When dissociation of adsorbed SiH₂I₂ into adsorbed SiH₂I and an adsorbed I atom on Ni-terminated δ-Ni₂Si(100) (axes b < a < c) is calculated with rev-vdW-DF2 (remark: it probably has a faster way to split), the Si-I bond length in the transition state (breaking bond) is 3.68 Å, the magnitude of the TS imaginary frequency with the slab atoms held fixed is 42 1/cm, the net charge on the adsorbate at the saddle point (Bader partitioning) is -0.19 e and the ZPE correction to the forward barrier is 0.00 eV.

When SiI₂OCH(CH₂N(CH₃)₂)(CH₃)_ad → SiIOCH(CH₂N(CH₃)₂)(CH₃)_ad + I_ad on NiSi₂(111) (Si termination) is calculated with rev-vdW-DF2, the Si-I bond length in the transition state (breaking bond) is 3.21 Å, the magnitude of the TS imaginary frequency with the slab atoms held fixed is 45 1/cm, the net charge on the adsorbate at the saddle point (Bader partitioning) is -0.39 e and the ZPE correction to the forward barrier is -0.03 eV.

When cleavage of iodine from surface-bound SiIOH, with SiOH and I both staying adsorbed, on tetragonal WSi₂(112) terminated by silicon is calculated with rev-vdW-DF2, the Si-I bond length in the transition state (breaking bond) is 2.69 Å, the magnitude of the TS imaginary frequency with the slab atoms held fixed is 16 1/cm, the net charge on the adsorbate at the saddle point (Bader partitioning) is -0.19 e and the ZPE correction to the forward barrier is -0.02 eV.

We ran rev-vdW-DF2 on SiH₃I* → SiH₃* + I* on the Si-terminated CoSi₂(111) surface and found that its Si-I bond length in the transition state (breaking bond) is 2.73 Å, its magnitude of the TS imaginary frequency with the slab atoms held fixed is 174 1/cm, its net charge on the adsorbate at the saddle point (Bader partitioning) is -0.05 e and its ZPE correction to the forward barrier is -0.03 eV.

When I atom transfer from adsorbed SiF₂I₂ to the Si-terminated C54-TiSi₂(111) surface, leaving SiF₂I* is calculated with rev-vdW-DF2, the Si-I bond length in the transition state (breaking bond) is 2.61 Å, the magnitude of the TS imaginary frequency with the slab atoms held fixed is 62 1/cm, the net charge on the adsorbate at the saddle point (Bader partitioning) is -0.19 e and the ZPE correction to the forward barrier is -0.02 eV.

When SiBrI₃* dissociation to SiBrI₂* + I* over the hexagonal MoSi₂(101̄1) surface with Si termination is calculated with rev-vdW-DF2, the Si-I bond length in the transition state (breaking bond) is 2.87 Å, the magnitude of the TS imaginary frequency with the slab atoms held fixed is 18 1/cm, the net charge on the adsorbate at the saddle point (Bader partitioning) is -0.31 e and the ZPE correction to the forward barrier is -0.03 eV.

We ran rev-vdW-DF2 on SiClI* → SiCl* + I* on the Si-terminated TaSi₂(101̄2) surface and found that its Si-I bond length in the transition state (breaking bond) is 2.97 Å, its magnitude of the TS imaginary frequency with the slab atoms held fixed is 76 1/cm, its net charge on the adsorbate at the saddle point (Bader partitioning) is -0.41 e and its ZPE correction to the forward barrier is -0.01 eV.

When the decomposition of the SiI adsorbate to I and Si adatoms on molybdenum (321) is calculated with rev-vdW-DF2 (remark: the saddle is mainly another motion than the bond's breaking), the Si-I bond length in the transition state (breaking bond) is 2.54 Å, the magnitude of the TS imaginary frequency with the slab atoms held fixed is 26 1/cm, the net charge on the adsorbate at the saddle point (Bader partitioning) is -0.45 e and the ZPE correction to the forward barrier is -0.01 eV.